DFT results

compound  system  theory  remark  activation energy for motion of an equal area of pristine domain wall [eV]
Y_Hf–V_O pair at the 180° domain wall lying in the (100) plane of the polar o-phase (Pca2₁) of HfO₂  with the tetragonal pattern reversed and the polar layers in register, charge +1, defect at (0, 0, 0) and (0.25, -0.25, 0.25) of the non-polar parent's cell, 3-fold O site, one defect per 51 Å² of wall, wall moving with oxygen crossing the cation plane  r2SCAN on r2SCAN+rVV10 geometries  not checked against measurements  0.090